Simulation summary

compound	space group	case	method	principal ¹³C hyperfine coupling constant of smallest magnitude [MHz]	A(¹³C) principal value (second largest in magnitude) [MHz]	largest-magnitude principal component of the carbon-13 HFC tensor [MHz]	core contribution to A_iso(¹³C) [MHz]
C	Fd-3m	S on C's site next to interstitial C, charge +1, spin 1/2, about C1 symmetry, nucleus: C with 4 C at 1.47 to 1.60 Å, 2.16 Å from the atom with the most spin	HSE06	61.1	62.9	79.3	-4.14
4H-SiC	-	defect pair of a P dopant on a Si site and a vanadium dopant on a Si site, 4H polytype, charge +1, spin 1/2, on the quasi-cubic site of Si and the quasi-cubic site of Si, about C1 symmetry, nucleus: C with 3 Si at 1.87 to 1.89 Å and 1 V at 1.95 Å, 1.95 Å from the atom with the most spin	HSE06	-17.2	-19.5	-21.0	4.45